First-principles data

B-substituted Si dangling bond with N_2O back-bonds near the Si2N2O/Si(001) interface, 3.4 Å into the amorphous Si2N2O from interface 2
functional: HISS
remark: one site in one model; shallow levels aren't counted
equilibrium charge state for any Fermi level position in the Si gap: 0.00 e

wurtzite GaN [P63mc], Cd on Ga's site next to interstitial F, charge -1, spin 1/2, about C1 symmetry, nucleus: Cd with 4 N at 2.15 to 2.52 Å and 1 F at 2.37 Å, part of the defect, 2.52 Å from the atom with the most spin
functional: HSE
remark: the isotropic part lacks core polarization
isotropic part of the hyperfine interaction with cadmium-111: 198 MHz
¹¹¹Cd dipolar hyperfine constant A_dip (A∥ = A_iso + 2A_dip): -21.9 MHz

oxygen vacancy (V_O) in amorphous tin zinc oxide with Sn:Zn = 1:2
functional: DD-PBE0
remark: a learned potential made the glass; not checked against measurements
σ over sites of the lowest single-hop barrier for vacancy migration, charge +2: 0.35 eV

amorphous Si2N2O with 1.7 NH2, 3.4 OH and 3.4 NH per nm², after adsorbing 6.8 HCl per nm², removal of one surface atom as H2O(g), 1.18 nm² cell
functional: rev-vdW-DF2//r2SCAN+rVV10
remark: not checked against measurements; a rebuilt layer, which a real surface needn't reach; an upper bound; one patch of a glass that a learned potential made; the starting surface has a lower form
E_rem, lowest value among the sites found, any ligands sourced from the surface: 1.51 eV

bare (111) slab of bixbyite-phase In2O3, surface In atom (bonded to 4 O, and to 2 F of the adsorbate; 1.0 Å below the adsorbate-free surface's top heavy atom) beside reacted MoF6 (split into F5MoO (with O from the slab, on In) and F (on In)), coverage 0.56 per nm²
functional: r2SCAN ΔSCF on r2SCAN+rVV10 geometries
remark: its lab check passed, but had no case like this; its calibration, in a metal, may not carry over; other products may be lower
In 3d5/2 core-level binding energy (CLBE, from the surface's pre-adsorption vacuum level, aligned to one measured peak): 449.80 eV

I/Si(100)-(2×1) with I-Si-Si-I dimers, etch step (*Si)2(*SiI)SiI + H2O(g) + H2O(g) → (*Si)2(*SiI)Si(OH) + HI(g) + H2O(g) (H2O replacing I, with a second H2O as the proton's relay), 1.18 nm² cell
functional: HSE06-D3(BJ)//r2SCAN+rVV10
remark: includes the strain of a crowded layer; its k-points omit Γ, so the gap may be too wide
E_LUMO − E_vac of the slab (after the step, any gaseous product desorbed): -3.99 eV

Rh adatom bearing a cyclic CCH2CH2CHCHCH2CH2CH ligand on Rh(100)
functional: RPBE//rev-vdW-DF2
remark: the same calculation in rev-vdW-DF2 missed its lab check
formation energy (reference species: Rh(s), CH4(g), H2(g)): 9.39 eV

gaseous Ru(NH2), name: amidoruthenium
functional: binary-encounter-Bethe (BEB) theory on Hartree-Fock orbitals with an ωB97M-V threshold
remark: not checked against measurements
electron-impact total ionization cross section (TICS) at 8 eV: 0.116 Å²

zinc blende AlN with Be on 8.33% of the cation sites and Sn on 8.33% of the cation sites, stress-free, one quasi-random Al40Be4Sn4N48 cell
functional: DFT-LDA
remark: not checked against measurements
total energy relative to the wurtzite structure: 19.3 meV per formula unit

non-polar orthorhombic (Pbcn) HfO2 with Ba on 6.25% of the cation sites and Nb on 12.5% of the cation sites, stress-free, one quasi-random Hf26Nb4Ba2O64 cell
functional: r2SCAN+rVV10
remark: not checked against measurements
E − E_Pca2_1: -6.8 meV per formula unit

monoclinic ZrO2 [P21/c], Au on Zr's site, charge 0, spin 1/2, about C1 symmetry, nucleus: Zr with 7 O at 2.06 to 2.25 Å, 4.77 Å from the atom with the most spin
functional: r2SCAN on HSE06 geometries
remark: this charge is never the stable one; the isotropic part is numerically unsure by about 3 MHz; the isotropic part lacks core polarization; in a test radical the isotropic part was over 25% off the all-electron value
a_iso(⁹¹Zr): -3.05 MHz

gaseous BMe3(OMe2), name: (dimethyl ether)trimethylboron
functional: ωB97M-V//ωB97X-D3(BJ)
change in cation energy upon geometry optimization from the neutral structure: -1.41 eV

4H-SiC [P63mc], N_C–C_Si center, 4H polytype, charge -1, on the Si site with 4 C at 1.88 to 1.89 Å and the C site with 4 Si at 1.88 to 1.90 Å, atom: C with 3 C at 1.61 to 1.62 Å, part of the defect
functional: PBEsol ΔSCF on r2SCAN geometries
remark: such values missed their lab check
C 1s XPS chemical shift vs. the mean of all carbon sites in the defect-free crystal: 0.83 eV

Cu [Fm-3m], periodically ordered alloy containing 1 Pb_Cu per 16 Cu lattice sites, neutral Cu15Pb cell of symmetry Im-3m, in tension along [110], other stresses relaxed
functional: GGA-PBEsol
σ_true at 10% tensile strain: 2.90 GPa

cubic GaAs, Ga_As, in its lowest form at each charge
functional: r²SCAN
remark: the spin is unsure
V_rel (q = 0): 5.5 Å3
strain derivative of the formation energy in charge state 0 under tensile biaxial strain in the (001) plane: -28 meV/%
dE_f/dε for uniaxial stress ∥ [110] (ε > 0 in tension, q = 0, min. over orientations): -50 meV/%
rate of change of the formation energy with uniaxial-stress tensile strain along [110], q = 0, highest value over orientations: 22 meV/%

α-Al2O3 [R-3c], Ga on Al's site next to La on Al's site, in its lowest form at each charge
functional: HSE
remark: the supercell may bias an open shell's anisotropy; its two charges lie on unlike sites or axes; not checked against measurements
(+1/0) charge transition level above the VBM at -1.5% hydrostatic volume change: 0.832 eV
(+1/0) charge transition level above the VBM at +1.5% hydrostatic volume change: 0.858 eV
defect level E(+1/0) − E_v, (001) biaxial strain of -2%: 0.881 eV
defect level E(+1/0) − E_v, (001) biaxial strain of +2%: 0.625 eV
defect level E(+1/0) − E_v in the most stable orientation, uniaxially stressed along [100] to -1% strain: 0.876 eV
defect level E(+1/0) − E_v in the most stable orientation, uniaxially stressed along [100] to +1% strain: 0.838 eV

clean β-Ga2O3(010), reaction H2 → H* + H* (dissociative adsorption), 1.37 nm² cell
functional: r2SCAN+rVV10
R(H-O) in the transition-state geometry, new bond: 1.59 Å
R(H-Ga) in the transition-state geometry, new bond: 1.86 Å
R(H-H) in the transition-state geometry, bond broken: 0.84 Å
lower bound on ν_imag at the transition state: 301 1/cm

a-GaZnO (Ga:Zn = 1:1), O atom (bonded to 2 Ga and 1 Zn; 3.47 Å from the defect) at interstitial H (charge -1; as H on metal; nearest metals Zn at 1.6 Å, Ga at 1.8 Å, Zn at 2.4 Å, Ga at 3.0 Å and Zn at 3.1 Å)
functional: r²SCAN
remark: not checked against measurements; a learned potential made the glass; usually not the lowest form at this charge; without the cell's charged background, about 0.2 eV higher per unit of positive charge; with the core hole its sign may differ
O 1s XPS binding energy shift (initial-state approximation) referenced to the mean of all O sites in the defect-free film: 0.16 eV
initial-state contribution to the O 1s binding energy shift, referenced to the same atom with no defect present: -0.01 eV

baddeleyite-type HfO2, Y_Hf–S_O center, charge -1, on the O site with 3 Hf at 2.04 to 2.14 Å, atom: S with 4 Hf at 2.38 to 3.17 Å, 8 O at 2.66 to 2.99 Å and 1 Y at 2.67 Å, part of the defect
functional: PBEsol ΔSCF on r2SCAN geometries
remark: such values missed their lab check, which had only other elements
S 2p core-level shift with respect to S_O in the 0 charge state: -0.31 eV

a-InGaO (In:Ga = 1:5), O atom (bonded to 3 Ga; 2.37 Å from the defect) at an O vacancy (charge +2; the missing O was bonded to 3 Ga; nearest metals Ga at 1.8 Å, Ga at 2.0 Å, Ga at 2.3 Å, Ga at 2.5 Å and Ga at 3.2 Å)
functional: HSE06 on r2SCAN geometries
remark: such values missed their lab check; a learned potential made the glass; includes a lasting rearrangement of the glass
oxygen-17 quadrupolar coupling C_Q: 4.84 MHz

N on O's site near the interface of amorphous Al2O3 on amorphous InGa3Zn2O8, 5.2 Å into the amorphous Al2O3 from interface 1, at a site bonded to 4 Al
functional: HSE
remark: one site in one model; a metastable level; includes a wider rearrangement of the stack; not converged with the cell's size; this method missed its lab check; includes rebonding
vertical transition level relative to the a-InGa3Zn2O8 valence band maximum, q = +2 → +1: 3.65 eV
E_rel (q: +2 → +1, after the vertical transition): 1.98 eV
ΔQ between the relaxed geometries of charge states +2 and +1: 11.0 amu^½ Å

α-cristobalite SiO2(101) with 4.9 single silanols per nm², reaction Mg-O-H* + SiCl4 → Mg-O-SiCl3* + HCl (next cycle's ligand exchange; following O-H* + MgCp2 → O-Mg(C5H5)* + CpH and then O-Mg(C5H5)* + H2O → O-Mg(OH)* + CpH; the grafted Mg is bonded to two O and one OH of the surface), 1.63 nm² cell
functional: transition-state theory on HSE06-D3(BJ)//r2SCAN+rVV10 with a ωB97M-V cluster correction
remark: r2SCAN+rVV10 missed its lab check on barriers; a higher saddle may lie on the way; the products lie above the transition state; the starting surface has a lower form
log10 of the rate constant of crossing the barrier from an intermediate in s⁻¹, 100 °C: 5.6
log10 of the rate constant of crossing the barrier from an intermediate in s⁻¹, 200 °C: 7.0
log10 of the rate constant of crossing the barrier from an intermediate in s⁻¹, 300 °C: 7.8
log10 of the rate constant of crossing the barrier from an intermediate in s⁻¹, 400 °C: 8.5

AuAl2 [Fm-3m], freestanding (110) thin film (t = 1.06 nm), 5 atomic layers, 300 K, current along [1-10]
functional: RPBE on rescaled r2SCAN geometries
remark: not checked against measurements
ballistic Landauer conductance per width: 9.13 G₀/nm
specific ballistic conductance G_b/A: 0.657 ×10¹⁵ S/m²
ballistic conductance per area normalized to the bulk value: 0.940
relative conductivity σ/σ_bulk (constant-τ approximation, same τ for both): 0.729

bare Ru(0001), band of the in-plane vibration of H bonded to three Ru (the higher in wavenumber of 2 such; one mode per cell) at the reacting site after the step NMe2* → MeN=CH2* + H* (earlier: NMe2 is adsorbed alone), 1.0 nm² cell
functional: GGA-PBEsol
remark: not checked against measurements; the product may have lower forms
infrared intensity per cell for polarization perpendicular to the surface: 0.5 km/mol